We ran r2SCAN0 on half-Heusler TiNiSb and found that its enthalpy of formation is -0.64 eV/atom.
We ran DFT-r2SCAN on the 193Ir nuclear gamma resonance (NGR) spectrum of Sr-Ir-Zn compound Sr$_{3}$IrZn$_{3}$ (space group C2/m, No. 12) and found that its QS(Ir) is -1.39 mm/s, its electric field gradient (EFG) V$_{zz}$ at iridium nuclei is -8.65 ×10²¹ V/m² and its asymmetry parameter η of the Ir EFG tensor is 0.53.
We ran DFT-r2SCAN on the Mg-Ir-Cu compound Mg$_{2}$IrCu$_{3}$ (space group R$\bar{3}$m, No. 166) and found that its magnitude of e²qQ/h at the Ir site is 675 MHz and its Ir NQR frequency ν$_{NQR}$ (highest line) is 338 MHz.
When chromium nitride (Cr$_{2}$N) (space group I4$_{1}$/amd, No. 141) is calculated with r2SCAN+SOC, the chromium orbital moment m$_{orb}$ for S ∥ c is -0.011 μ_B and the Cr orbital moment for magnetization along the a axis is -0.015 μ_B.
When O-site N in ZrOTe (space group P4/nmm, No. 129) (under the most favorable growth conditions for the defect) is calculated with r2SCAN+rVV10 with HSE06 band edges, the defect formation energy E^f for a mid-gap Fermi level is -0.09 eV.
We ran DFT-HSE06 on a disordered solid solution of As$_{1.533}$Bi$_{0.467}$Te$_{3}$ (space group R$\bar{3}$m, No. 166) and found that its calculated E$_{gap}$ is 0.84 eV.
When ZnIrSbO$_{6}$ (space group P4$_{2}$nm, No. 102) is calculated with DFT-r2SCAN, the electric field gradient (EFG) V$_{zz}$ at iridium nuclei is 26.4 ×10²¹ V/m² and the asymmetry parameter η of the Ir EFG tensor is 0.05.
We ran DFT-r2SCAN on BaGa$_{2}$SiS$_{6}$ (space group P1, No. 1) and found that its single-axis rms displacement u$_{rms}$ (Ba, 298 K) is 0.144 Å, its single-axis rms displacement u$_{rms}$ (Ga, 298 K) is 0.100 Å, its single-axis rms displacement u$_{rms}$ (Si, 298 K) is 0.093 Å and its single-axis rms displacement u$_{rms}$ (S, 298 K) is 0.107 Å.
When Cr at an interstitial site in B-Ta$_{2}$O$_{5}$ (space group C2/c, No. 15) is calculated with r2SCAN with HSE06 band edges, the trap level E$_{t}$ − E$_{v}$ (0/+) is 4.29 eV and the trap depth E$_{c}$ − E$_{t}$ (0/+) is 0.40 eV.
We ran r2SCAN+SOC on the Zr-Ta-Fe-Al compound Zr$_{2}$TaFe$_{8}$Al (space group R3m, No. 160) and found that its tantalum orbital moment m$_{orb}$ for S ∥ c is 0.002 μ_B, its aluminum orbital moment m$_{orb}$ for S ∥ c is -0.003 μ_B, its Ta orbital moment for magnetization along the a axis is -0.013 μ_B and its Al orbital moment for magnetization along the a axis is -0.003 μ_B.
We ran DFT-r2SCAN on scandium iridium phosphide (Sc$_{2}$Ir$_{6}$P) (space group Fm$\bar{3}$m, No. 225) and found that its electric field gradient (EFG) V$_{zz}$ at iridium nuclei is -3.89 ×10²¹ V/m², its asymmetry parameter η of the Ir EFG tensor is 0.00, its magnitude of e²qQ/h at the Ir site is 76.8 MHz and its Ir NQR frequency ν$_{NQR}$ (highest line) is 38.4 MHz.
We ran DFT-r2SCAN on strontium palladium fluoride (SrPd$_{2}$F$_{11}$) (space group I4/mcm, No. 140) and found that its spin-wave stiffness constant D is 194 meV Å² and its exchange stiffness is 0.36 pJ/m.